Calculated properties

With r2SCAN ΔSCF on r2SCAN+rVV10 geometries, we obtain for a surface Si atom (bonded to 3 Co and Si, and to Si of the adsorbate; level with the adsorbate-free surface's top heavy atom) beside intact adsorbed SiCl2 on bare CoSi2(111), ending in a Si-Co-Si trilayer (coverage 0.91 per nm²) (remark: its lab check passed, but had no case like this) a core-level Si 2p3/2 binding energy (from the Fermi level, calibrated to one measured line) of 98.77 eV, a core-level Si 2p3/2 binding-energy shift (relative to the substrate's own line) of -0.62 eV, an initial-state part of the Si 2p3/2 shift (relative to the substrate's own line) of -0.47 eV and a final-state (screening) part of the Si 2p3/2 shift (relative to the substrate's own line) of -0.15 eV.
Calculations on the etch step (*O)Si(CH3)3 + H2O(g) → (*O)Si(CH3)2(OH) + CH4(g) (H2O replacing CH3) on trimethylsilylated α-cristobalite SiO₂(101) with 2.4 OSiMe3 and 2.4 OH per nm² (1.63 nm² cell) with r2SCAN+rVV10 (remark: this method missed its lab check on barriers) yield an activation barrier (from the adsorbed state) of 2.33 eV, a transition-state energy (relative to the separated reactants) of 1.52 eV and a reverse barrier (from the adsorbed products) of 3.10 eV.
Calculations on La₅B₂N₆ (C2/m) (r2SCAN structure, axes b < c < a) with LAK yield a mean Fermi velocity of 4.99 ×10⁵ m/s.
Calculations on the gas-phase dissociative electron attachment e⁻ + CF3CH=CHCF3 → CF3CHCCF3 + H⁻ (parent molecule: (E)-1,1,1,4,4,4-hexafluoro-2-butene) with B2GP-PLYP-D3(BJ)//ωB97X-D3(BJ) (remark: not checked against measurements) yield a thermochemical threshold energy at 0 K of 4.36 eV.
Calculations on the cyclo[C(CHCH₃)CHCHCHCH] surface species on rhodium (111) with RPBE//rev-vdW-DF2 (remark: the same calculation in rev-vdW-DF2 missed its lab check) yield an adsorption energy (negative if bound) of -1.64 eV and a formation energy (against CH4(g) and H2(g)) of 7.39 eV.
With LAK on r2SCAN geometries, we obtain for a Zn atom (bonded to 4 O; 3.14 Å from the defect) at interstitial H (charge +1; as a hydroxyl; nearest metals In at 2.6 Å, In at 2.8 Å, In at 2.9 Å, In at 3.0 Å and Ga at 3.1 Å) in amorphous oxide with a metal composition of In:Ga:Zn = 2:2:1 (remark: such values missed their lab check; a learned potential made the glass) a quadrupole coupling C_Q of ⁶⁷Zn of 25.7 MHz.
With r2SCAN on HSE06 geometries, we obtain for the (C_{O} + N_{O}) complex in alpha-aluminum(III) oxide (R3̄c) (charge +1, spin 1, about C1 symmetry, nucleus: Al with 4 O at 1.75 to 2.18 Å, 1 N at 1.90 Å and 1 C at 2.02 Å, 2.02 Å from the atom with the most spin) (remark: the ground state is unsure) a net spin on the atom (in its Voronoi cell) of 0.059 electrons.
With spin-polarized r2SCAN+rVV10 on geometries relaxed without spin, we obtain for a T-phase (P4mm) PbTiO₃ (001) layer between two grounded Pt (001) contacts (17 cation planes thick, ending in PbO, at -3% biaxial strain, fcc Pt strained to fit the film, abrupt single-domain model) (remark: the same calculation in HSE06 missed its lab check) an electron barrier (interface that the polarization points away from) of 1.71 eV, an electron barrier (interface that the polarization points toward) of 0.91 eV, a hole barrier (interface that the polarization points away from) of 0.38 eV and a hole barrier (interface that the polarization points toward) of 1.17 eV.
Calculations on W substitutional at the Pt site of freestanding single-layer 1T-PtSe₂ with r2SCAN+rVV10 (remark: a lower bound, as the guest's own compounds aren't counted; not checked against measurements) yield a formation energy when neutral (Pt-rich, with W from bcc W) of 1.29 eV and a formation energy when neutral (Se-rich, with W from bcc W) of 0.23 eV.
With optB88-vdW//rev-vdW-DF2, we obtain for the SiHI₃_ads → SiI₃_ads + H_ads step on the Ru/Si-terminated surface of CsCl-type RuSi(110) (remark: the same calculation in rev-vdW-DF2 missed its lab check; the path may rise further; it probably has a faster way to split; only an estimate, as no saddle converged) an activation barrier from the adsorbed reactant of 0.24 eV and an energy of the transition state relative to the gas-phase reactant of -0.90 eV.
Calculations on the gas-phase reaction MoCl5 + Si(OH)(OSiH3)3 → Mo(OSi(OSiH3)3)Cl4 + HCl (second reactant: a molecular model of a lone silanol; surface modeled: silica) with ωB97X-D3(BJ) yield a Mo-Cl distance (reacting bond in the first reactant) of 2.28 Å, a Mo-Cl Mayer bond order (reacting bond in the first reactant) of 1.13, a Hirshfeld charge on the Mo in the first reactant of 0.65 e, a H-O distance (reacting bond in the second reactant) of 0.96 Å and a H-O Mayer bond order (reacting bond in the second reactant) of 0.93.
With ωB97M-V//ωB97X-D3(BJ), we obtain for the gas-phase dissociation InHEt⁺ → InEt⁺ + H (remark: not checked against measurements) a dissociation energy at 0 K of 2.31 eV.